At the PBEsol level, tetragonal ordered SrSi0.5Ge0.5O3 in P4/mmm (1:1 superlattice) shows an average electron effective mass of 0.24 m_e.